According to r²SCAN, orthorhombic barium nickel copper nitride (Ba2Ni2CuN2) (Cmce) has a volume per atom of 19.7 A^3/atom.
According to r2SCAN, of the electrons alone, at long wavelengths, orthorhombic cerium thorium oxide (CeTh7O16) (Fmmm) has an optical anisotropy Δn of 0.001 and a refractive index of 2.197.
At the r²SCAN level, Ca8As2S5 (C2/m) (no spin) shows a volume per atom of 25.1 A^3/atom.
According to r²SCAN, TiGe2O4 (P42/mbc) has a calculated E_g^dir of 0.92 eV.
At the r²SCAN level, Ta6Nb5V3B8C8 (Cm) shows a compression modulus of 310 GPa.
According to HSE06 with spin-orbit coupling, orthorhombic lithium aluminum antimonide (Li3AlSb2) (Cmce) has an E_g,dir − E_g (HSE06+SOC) of 0.00 eV and an E_g(HSE06) − E_g(HSE06+SOC) of 0.21 eV.
At the r2SCAN+rVV10 level, a neutral Cl vacancy in LiZr6BCl12 (R-3) (Cl-rich) shows a formation energy E_f of 4.55 eV.
According to r2SCAN+rVV10, tetragonal mercury indium selenide (HgIn2Se4) (I-4) has a ρ of 6.20 g/cm^3, a ΔE vs. competing phases of -22 meV/atom and a crystal binding energy relative to isolated atoms of 2.98 eV atom⁻¹. When it is measured, the density is 6.3 g/cm³ (defect chalcopyrite).
At the r²SCAN level, rhombohedral Ac2AsSe (R-3m) shows a specific surface energy of the easiest face in its most favourable termination of 0.60 J/m² and a work function of the most stable termination of the lowest-energy surface of 2.21 eV.
At the G0W0 from r2SCAN (with r2SCAN's spin-orbit coupling added) level, rhombohedral gallium telluride (GaTe) (R-3m) shows a calculated direct bandgap E_g,dir (G0W0 with SOC) of 1.47 eV and a calculated minimum direct gap minus fundamental gap from G0W0 with spin-orbit coupling of 0.46 eV.
According to HSE06, InGa3Te4 (P2/m) has a calculated E_g^dir of 1.45 eV and a calculated band gap including spin-orbit coupling of 1.37 eV.
At the HSE06 level, tetragonal GeMg2P4Sn (I-4) shows a volume per atom of 23.5 A^3/atom.
According to r2SCANh, cubic BaCeKO6Ta (F-43m) has a calculated E_gap of 3.40 eV.
According to r²SCAN, monoclinic intermetallic Pd5Cd (C2/m) has a ρ of 11.47 g/cm^3, a ΔE vs. competing phases of 18 meV/atom, a crystal binding energy relative to isolated atoms of 3.78 eV atom⁻¹ and a N(E_F) of 1.00 per eV per atom.
According to r²SCAN, a Cu interstitial defect (Cu(i)) in beta′-MoO3 has a change in cell volume induced by one extra copper atom of -19.0 Å³ and a change in total magnetization of the cell upon insertion of one Cu atom of 0.00 μ_B.
According to r2SCAN+rVV10, the (100) surface of Ti16N17 (P-1) has an E_surf of 2.10 J/m².